| compound | space group | theory | long-time d-shell moment in the paramagnet (maximum over sites) [μB] | maximum short-time (τ = 0) d-shell moment [μB] |
|---|---|---|---|---|
| NiS6F2 | C2/m | PBEsol+DMFT | 1.617 | 1.710 |